Within DFT (PBEsol), SnAu₃Pt₄ (I4/mmm, #139) is found to have a lowest zone-center optical phonon frequency (negative if imaginary) of 73.52 1/cm.
Within DFT (PBEsol), Co₂NiTi (P4/mmm, #123) is found to have a lowest zone-center optical phonon frequency (negative if imaginary) of 196.3 1/cm.
Ni₂NbMg (Fm3̄m, #225) was studied in DFT (PBEsol), where its lowest zone-center optical phonon frequency (negative if imaginary) equals 102.0 1/cm.
Within PET-OMat-S (machine-learned potential), PdSc₃ (Cmcm, #63) is found to have a lowest zone-center optical phonon frequency (negative if imaginary) of 71.04 1/cm.
CaBa₂N₂ (I4/mmm, #139) was studied in DFT (PBEsol), where its lowest zone-center optical phonon frequency (negative if imaginary) equals -105.5 1/cm.
Within DFT (PBEsol), LiMgRbTe₂ (I4̄m2, #119) is found to have a lowest zone-center optical phonon frequency (negative if imaginary) of 51.29 1/cm, a one-third of the trace of the high-frequency dielectric tensor of 5.080, a direction-averaged n(0) of 2.254 and an optical anisotropy Δn (ne − no) of -0.072.
Pd₅La (F4̄3m, #216) was studied in HSE06 hybrid DFT, where its lowest zone-center optical phonon frequency (negative if imaginary) equals 42.06 1/cm.
C₄H₆I₂N₂Zn (Cmcm, #63) (under 1 GPa) was studied in rVV10, where its lowest zone-center optical phonon frequency (negative if imaginary) equals -198.0 1/cm.
SnPbGePAs (P1, #1) was studied in DFT-LDA, where its lowest zone-center optical phonon frequency (negative if imaginary) equals 56.48 1/cm.
Mg3CuO4 (R-3m) was studied in MACE-MPA-0 (machine-learned potential), where its lowest zone-center optical phonon frequency (negative if imaginary) equals -93.56 1/cm.
Within PET-OMat-S (machine-learned potential), NiAl2Cu5 (Pmmm) is found to have a lowest zone-center optical phonon frequency (negative if imaginary) of 82.22 1/cm.
Ga₂BAs₂Sb (P3m1, #156) was studied in DFT (PBEsol), where its lowest zone-center optical phonon frequency (negative if imaginary) equals 34.27 1/cm.